Computed values

Task: estimate the transition-state theory on rev-vdW-DF2//r2SCAN+rVV10 result for the reaction MoCl5 → MoCl5* (between the inhibitors) at a full inhibitor layer of ethanol (bound by EtOH → C2H5O* + ½ H2; 5.7 per nm²) on Ru (0001), bare (lateral cell area 1.57 nm², under 10 Pa of gas) (remark: not checked against measurements; from a constrained structure, not a true saddle; the inhibitors move aside, over an unknown barrier; the top may be a constrained point on the way into the layer; with estimated vibrations).
Answer: log10(k_−1/s⁻¹) for the reverse step at 400 °C 4.3 and log10 of the reaction probability at 400 °C -2.3

Q: What does transition-state theory on optB88-vdW//r2SCAN+rVV10 give for the reaction MoCl5 → MoCl4* + Cl* at a full inhibitor layer of bis(dimethylamino)dimethylsilane (bound by SiMe2(NMe2)2 → SiC4H12N* + C2H6N*; 1.1 per nm²) on bare TiN(100) surface (lateral cell area 1.78 nm², under 10 Pa of gas) (remark: not checked against measurements; from a constrained structure, not a true saddle; other bonds change too; with estimated vibrations)?
A: The log10(k_−1/s⁻¹) for the reverse step at 400 °C is 12.9 and the log10 of the forward rate per site in s⁻¹ at 400 °C, ignoring the reverse reaction is 4.1.

Q: What does transition-state theory on ωB97M-V//r2SCAN+rVV10 give for the reaction O-H* + Mo(NMe2)4 → O-Mo(NMe2)3* + HNMe2 (Mo(NMe2)4 = tetrakis(dimethylamido)molybdenum) on methylated a-SiO₂ slab modeling SiOCH, bearing 2.8 Si-CH₃ groups and 1.4 OH groups per nm² (lateral cell area 1.45 nm², under 10 Pa of gas) (remark: r2SCAN+rVV10 missed its lab check on sticking probabilities; its electronic state is in doubt; one patch of a glass that a learned potential made; the slab may have a lower form)?
A: The log10(k_−1/s⁻¹) for the reverse step at 250 °C is 9.8.

Q: What does transition-state theory on rev-vdW-DF2//r2SCAN+rVV10 give for the reaction O-H* + Hf(NMe2)4 → O-Hf(NMe2)3* + HNMe2 (Hf(NMe2)4 = tetrakis(dimethylamido)hafnium) at a full inhibitor layer of trichloro(propyl)silane (bound by Si(nPr)Cl3 + H* → SiC3H7Cl2* + HCl; 2.5 per nm²) on a-HfO₂ with a surface OH coverage of 6.7 per nm² (lateral cell area 1.19 nm², under 10 Pa of gas) (remark: not checked against measurements; a higher saddle may lie on the way; a surface atom is drawn up, over an unknown barrier; an unconfirmed saddle; one patch of a glass that a learned potential made; other bonds change too; with estimated vibrations)?
A: The log10(k_−1/s⁻¹) for the reverse step at 250 °C is 0.3.

Q: What does transition-state theory on r2SCAN+rVV10 give for the reaction C2H5O* → C2H5* + O* at a full inhibitor layer of ethanol (bound by EtOH → C2H5O* + ½ H2; 6.7 per nm²) on W (110), bare (1.48 nm² supercell) (remark: this method missed its lab check on layers' densities and losses; a lower path may exist; the products may lie far above their lowest places)?
A: The log10(k_−1/s⁻¹) for the reverse step at 250 °C is -7.1.

Task: estimate the transition-state theory on optB88-vdW//r2SCAN+rVV10 result for the reaction MoO2Cl2 → MoO2Cl2* (between the inhibitors) at a full inhibitor layer of butanal (bound by butanal → C4H7O* + ½ H2; 5.9 per nm²) on Mo (110), bare (lateral cell area 1.54 nm², under 10 Pa of gas) (remark: not checked against measurements; from a constrained structure, not a true saddle; other bonds change too; the top may be a constrained point on the way into the layer; with estimated vibrations).
Answer: log10(k_−1/s⁻¹) for the reverse step at 400 °C -0.3

Task: estimate the transition-state theory on r2SCAN+rVV10 result for the reaction [C5H7O2]* + Zr(NMe2)4 → NMe2* + [C5H7O2]Zr(NMe2)3* (Zr(NMe2)4 = tetrakis(dimethylamido)zirconium) at a full inhibitor layer of acetylacetone (enol) (bound by Hacac → C5H7O2* + ½ H2; 2.7 per nm²) on Cu (111), bare (lateral cell area 1.48 nm², under 10 Pa of gas) (remark: not checked against measurements; a product has no bond to the surface, and might desorb; from a constrained structure, not a true saddle; with estimated vibrations).
Answer: log10(k_−1/s⁻¹) for the reverse step at 250 °C -1.3

Q: What does transition-state theory on HSE06-D3(BJ)//r2SCAN+rVV10 give for the reaction [C6H6N]* + MoCl5 → Cl* + [C6H6N]MoCl4 at a full inhibitor layer of aniline (bound by aniline + OH* → C6H6N* + H2O; 2.7 per nm²), less one molecule per cell, on a-TiO₂ with a surface OH coverage of 4.1 per nm² (lateral cell area 1.46 nm², under 10 Pa of gas) (remark: not checked against measurements; from a constrained structure, not a true saddle; in the adsorbed product the ligand only bridges to the surface; one patch of a glass that a learned potential made; the products lie above the transition state; with estimated vibrations)?
A: The log10(k_−1/s⁻¹) for the reverse step at 400 °C is 12.0.

Task: estimate the transition-state theory on r2SCAN+rVV10 result for the reaction N-H* + BCl3 → N-BCl2* + HCl on amorphous Si₃N₄ with surface densities of 4.3 NH₂ and 4.3 NH per nm² (lateral cell area 1.16 nm², under 10 Pa of gas) (remark: this method missed its lab check on sticking probabilities; its edge-sharing tetrahedra may be unusually reactive; one patch of a glass that a learned potential made; the adsorbed by-product has given its proton to another atom; the slab has a lower form).
Answer: log10(k_−1/s⁻¹) for the reverse step at 250 °C 10.9

Q: What does transition-state theory on r2SCAN+rVV10 give for the reaction OH* + phenol → OPh* + H2O on a-Al₂O₃ with a surface OH coverage of 7.2 per nm² (lateral cell area 1.11 nm², under 10 Pa of gas) (remark: this method missed its lab check on sticking probabilities; one patch of a glass that a learned potential made; the slab has a lower form)?
A: The log10(k_−1/s⁻¹) for the reverse step at 250 °C is 11.1 and the log10 of the reaction probability at 250 °C is -1.0.

Task: estimate the transition-state theory on optB88-vdW//r2SCAN+rVV10 result for the reaction O-H* + MoOF4 → O-MoOF3* + HF on hydroxylated monoclinic ZrO2(-111), with 4.5 bridging OH per nm² (1.33 nm² cell, gas at 10 Pa) (remark: r2SCAN+rVV10 missed its lab check on sticking probabilities; a lower path may exist).
Answer: log10(k_−1/s⁻¹) for the reverse step at 250 °C 3.9 and log10 of the reaction probability at 250 °C 0.0

Q: What does transition-state theory on r2SCAN+rVV10 give for the reaction Mo(CO)6 → Mo(CO)5* + CO* (with further changes of bonds) on bare C54-phase TiSi₂(001) (lateral cell area 1.57 nm², under 10 Pa of gas) (remark: this method missed its lab check on sticking probabilities; other bonds change too; the slab has a lower form)?
A: The log10(k_−1/s⁻¹) for the reverse step at 250 °C is 5.6.

Task: estimate the transition-state theory on rev-vdW-DF2//r2SCAN+rVV10 result for the reaction MoO2Cl* + H2 → MoHO2* + HCl on AlN(0001), with NH2 on three in four of the top Al atoms and NH3 on the rest, carrying the product of N-H* + MoO2Cl2 → N-MoO2Cl* + HCl (1.00 nm² cell, gas at 10 Pa) (remark: not checked against measurements; the adsorbed by-product has given its proton to another atom; the polar slab has an unscreened field; the precursor's own reaction is doubtful; the reference surface relaxed to a lower form).
Answer: log10(k_−1/s⁻¹) for the reverse step at 250 °C 10.9, E_a,des of the gaseous product at 250 °C (Arrhenius) 0.42 eV and base-10 logarithm of the product desorption rate constant in s⁻¹ at 250 °C 12.2

Task: estimate the transition-state theory on optB88-vdW//r2SCAN+rVV10 result for the reaction OH* + aniline → NHPh* + H2O on (0001) surface of wurtzite CoO bearing 5.7 bridging OH groups per square nanometre, representing cobalt native oxide (lateral cell area 1.40 nm², under 10 Pa of gas) (remark: r2SCAN+rVV10 missed its lab check on sticking probabilities; this method nearly closes the oxide's gap).
Answer: log10(k_−1/s⁻¹) for the reverse step at 250 °C 12.9 and log10 of the reaction probability at 250 °C -0.6

Q: What does transition-state theory on rev-vdW-DF2//r2SCAN+rVV10 give for the reaction RuO4 → RuO3* + O* on clean NiSi(010) (Pnma setting, b the shortest axis) (lateral cell area 1.13 nm², under 10 Pa of gas) (remark: this method missed its lab check on sticking probabilities; a higher saddle may lie on the way; a structure isn't fully relaxed; other bonds change too; the slab has a lower form)?
A: The log10(k_−1/s⁻¹) for the reverse step at 250 °C is -0.4 and the log10 of the reaction probability at 250 °C is 0.0.

Q: What does transition-state theory on rev-vdW-DF2//r2SCAN+rVV10 give for the reaction O-H* + Ru(dmbd)(CO)3 → O-Ru(CO)3(dmbd·H)* (Ru(dmbd)(CO)3 = tricarbonyl(2,3-dimethylbutadiene)ruthenium) on amorphous MoO₃ with an OH density of 4.1 nm⁻², as a model of native Mo oxide (lateral cell area 1.46 nm², under 10 Pa of gas) (remark: this method missed its lab check on sticking probabilities; a lower path may exist; a structure isn't fully relaxed; one patch of a glass that a learned potential made; the path was followed in a higher electronic state)?
A: The log10(k_−1/s⁻¹) for the reverse step at 250 °C is 6.2.